Formula & Symmetry & Case & Functional & Remark & Result \\
\hline
Zn$_3$PdAg & C2/c, no. 15 & at 7.5 GPa & DFT-PBEsol & - & density of states within about 0.2 eV of the Fermi level 0.272 states/eV per atom \\
Cd2SeS & P3m1 & 2 + 2 superlattice & PET-MAD-S 1.6+D3(BJ) (machine-learned potential) & - & volume 26.6 Å³ per atom \\
ordered W$_{0.5}$Mo$_{0.5}$Si$_{0.5}$Ge$_{1.5}$ & Cm, no. 8 & +1% uniaxial strain along [100], other dimensions held & DFT-PBEsol & - & density of states within about 0.2 eV of the Fermi level 0.221 states/eV per atom; energy relative to the unstrained cell 1.879 meV/atom; uniaxial stress, positive in tension 3.945 GPa \\
Ca$_2$ZnO$_3$ & P2$_1$/m, no. 11 & - & DFT-PBEsol & without LO-TO splitting & highest zone-center phonon 529 cm⁻¹ \\